First-principles data

monoclinic HfO2, barium at the hafnium position complexed with titanium at the hafnium position, charge -3, spin 1/2, about C1 symmetry, nucleus: Hf with 7 O at 2.03 to 2.26 Å, 3.34 Å from the atom with the most spin
functional: r²SCAN on HSE06 geometries
remark: hardly checked against measurements for such a metal; the isotropic part lacks core polarization
isotropic ¹⁷⁷Hf hyperfine coupling a: 5.81 MHz
axial ¹⁷⁷Hf hyperfine coupling b (A∥ = a + 2b): 0.33 MHz